Simulation summary

Within r2SCAN meta-GGA, AlNiRuMn (space group F$\bar{4}$3m) is found to have a magnetic moment of 1.02 Bohr magnetons per atom.
Within PET-OMat-S (machine-learned potential), ZnSb2 (space group I4122) is found to have a volume per atom of 28.4 A^3/atom.
Within HSE06 hybrid DFT, ordered Al$_{0.5}$In$_{0.5}$Sb (space group P$\bar{4}$m2) is found to have a calculated VBM–CBM gap of 1.21 eV.
Within r2SCAN meta-GGA, KPt2Se3 (space group R-3m) (remark: doubtful) is found to have an average ε$_∞$ of 8.870 and a long-wavelength index of refraction (isotropic average) of 2.978.
CaMnF6 (space group R-3) (-4.5% uniaxial strain along [0001]) was studied in DFT (PBEsol) (remark: doubtful: two programs disagree under PBEsol), where its min. optical phonon freq. at Γ (imag. as negative) equals 68.30 cm^-1.
CuNi$_4$W (space group F$\bar{4}$3m) was studied in TM, where its ΔE$_f$ equals 0.07 eV per atom.
Within HSE06 hybrid DFT, Rh$_2$Re (space group Immm) (remark: without LO-TO splitting) is found to have a highest Γ-point phonon frequency of 250 cm^-1.
PtNO$_2$F$_6$ (space group Cmmm) (pressure: 4.5 GPa) was studied in optPBE-vdW, where its DOS within ~0.2 eV of E$_F$ equals 0.663 states/eV per atom, its DOS spin polarization near E$_F$ equals -66.81 % and its largest atomic spin magnetic moment equals 0.440 μB.
Pd8Ga (space group I4/mmm) was studied in optPBE-vdW, where its ΔE$_f$ equals -0.21 eV per atom.
Within HSE06 hybrid DFT, InZnAgCu (space group F$\bar{4}$3m) is found to have a calculated VBM–CBM gap of 0.00 eV.
Within PET-OMat-S (machine-learned potential), LiIn$_4$I$_5$ (space group R$\bar{3}$m) (remark: without LO-TO splitting) is found to have a highest Γ-point phonon frequency of 204 cm^-1.
Within PBEsol+D3(BJ), Al$_3$Cd$_3$Sb$_3$S$_2$O (space group Cm) (remark: doubtful: it includes the strain energy of another functional's geometry) is found to have an energy relative to the composition-weighted average of CdAlSbS and CdAlSbO in their R3m forms of 5.160 meV per atom.